Simulation summary

When Ni4Fe3Mo2 in C2/m is calculated with SevenNet-l3i5 (machine-learned potential), the K0 is 181 GPa. We ran PET-OMat-S (machine-learned potential) on Fe3Ta2Zr in P4/mmm and found that its atomic volume is 15 Å^3/atom. When In3Ir4Fe in P4/mmm (under biaxial strain of -2.4% in the (001) plane) is calculated with DFT-HSE06, the calculated energy gap is 0.0 eV. When MoTa2W6Nb3 in Immm (pressurized to 4.5 GPa) is calculated with PET-MAD-S 1.6 (machine-learned potential), the atomic volume is 16 Å^3/atom. When Sc2Se2Te in Immm is calculated with SCAN+rVV10, the ΔEf is -1.7 eV atom⁻¹. When LuLaSb2 in P4/mmm is calculated with PET-OMat-S (machine-learned potential), the single-crystal elastic constant C44 is 17.36 GPa, the Hill-averaged Poisson ratio is 0.277, the polycrystalline longitudinal sound velocity is 3.575 km s⁻¹, the transverse sound velocity vt of the polycrystalline aggregate is 1.985 km s⁻¹ and the Debye temperature derived from elastic moduli is 207.6 K. We ran WC on Cu2Ge in P4/nmm (remark: doubtful: it includes the strain energy of another functional's geometry) and found that its energy per atom referenced to the Fm-3m structure is -125.4 meV per atom. We ran DFT-HSE06 on PdPt3Ge4 in Pm and found that its ΔEf is -0.6 eV atom⁻¹. When CaPt2As in I-42d (on the lattice of BaPt2As) is calculated with DFT-HSE06, the mean density of states in a window of roughly ±0.2 eV centred on EF is 0.243 states/eV per atom. We ran HSE06+D3 on C6H6S6 in P21/c (pressurized to 6 GPa) and found that its calculated minimum vertical band gap is 3.275 eV. We ran MACE-MPA-0 (machine-learned potential) on YYbO4 in Cm and found that its lowest Γ-point phonon frequency excluding acoustic modes (imaginary reported as negative) is 93.69 1/cm. When Sn4PdCa in Cmcm is calculated with DFT-r2SCAN, the ΔEf is -0.4 eV atom⁻¹.